Computed values

Calculations on the (011̄) facet of MgMnV(PO₄)₂F₂ (P1̄) (terminated by F over O, Mg and F) with r2SCAN meta-GGA yield a work function of 5.98 eV. Calculations on the Pd interstitial in β-Si₃N₄ with r²SCAN with HSE06 band edges yield a zero phonon line (electron capture at charge +1) of 3.70 eV, a mean phonon energy (electron capture at charge +1) of 77 meV, an emission peak if radiative (electron capture at charge +1) of 2.95 eV and an emission width at 300 K (electron capture at charge +1) of 0.59 eV. With r²SCAN+rVV10, we obtain for a random alloy of HfSSe (P-3m1) a formation energy of -1.67 eV per atom. Calculations on the (001) facet of Bi₂GeS₄ (Pnma) (terminated by 2 S over Ge) with r²SCAN+rVV10 yield a surface energy of 0.43 J/m². With r²SCAN+rVV10 with HSE06 band edges, we obtain for an Al-on-Te antisite defect in CaAl₂Te₄ (P4/nbm) a transition level above valence band (+3/+1) of 0.31 eV, a transition level below conduction band (+3/+1) of 1.66 eV, a transition level above valence band (-1/-2) of 1.78 eV and a transition level below conduction band (-1/-2) of 0.20 eV. Calculations on a F-for-Te substitution in ZnTe (F4̄3m) with r²SCAN+rVV10 with HSE06 band edges yield a transition level above valence band (+1/-1) of 1.27 eV and a transition level below conduction band (+1/-1) of 1.05 eV. With r2SCAN meta-GGA, we obtain for the (001) surface of SnGe3 (P-4m2) (ending in Sn over Ge) a work function of 4.34 eV. Calculations on a Co-for-Ga substitution in orthorhombic AgGaS₂ (at the chemical potential limit most favorable to the defect) with r²SCAN with HSE06 band edges yield a formation energy with Fermi level in mid gap of 0.48 eV.